DFT results

Formula & System & Functional & Remark & Result \\
\hline
NbOI$_{2}$-type TiOBr$_{2}$ monolayer & in a form with no polar shift, on the polar form's lattice & PBEsol & not checked against measurements & energy relative to the polar form 146.76 meV per 8-atom cell \\
amorphous phase of InGaZnO$_{4}$ (270 K/ps quench) & Zn atom (bonded to 4 O; 2.66 Å from the defect) at an O vacancy with one H 2.7 Å away (charge -1; as H on metal; the missing O was bonded to 1 In, 1 Ga and 1 Zn; the metals nearest to the vacant site are In at 1.3 Å, Ga at 1.6 Å, Zn at 2.7 Å, In at 3.1 Å and Ga at 3.4 Å) & r2SCAN & such values missed their lab check; a learned potential made the glass; metals trap two of the electrons, and in HSE06 such forms are almost never as stable as charge +1 & quadrupole coupling C_Q of ⁶⁷Zn -21.4 MHz; field-gradient asymmetry η 0.39 \\
Ca-doped GaAs (F-43m, 6.9×10²⁰ cm⁻³, 3.12% of Ga sites substituted) & periodic array of neutral dopants, at the undoped r2SCAN lattice, no spin-orbit coupling & HSE06 on r2SCAN geometries & not checked against measurements & dopant scattering potential for holes (rms matrix element times cell volume, between states 0.55 Å⁻¹ apart and 0.27 eV from the band edge) 89 eV Å³ \\
amorphous Ga-Zn oxide (Ga:Zn = 1:1) & O atom (neighbours Ga at 1.93 Å (which has 4 O), Zn at 1.94 Å (4 O), Ga at 2.00 Å (3 O), Zn at 2.07 Å (4 O); 1.7 Å from the defect) at an O vacancy (charge 0; the missing O was bonded to 2 Ga and 1 Zn; nearest metals Ga at 1.4 Å, Zn at 1.8 Å, Ga at 2.0 Å, Zn at 3.1 Å and Zn at 3.2 Å) & r2SCAN with a full core hole & such values missed their lab check; a learned potential made the glass & shift of the onset of the O K-edge absorption (relative to the same atom without the defect) 0.27 eV; shift of the centroid of the O K-edge absorption (relative to the same atom without the defect) 0.44 eV \\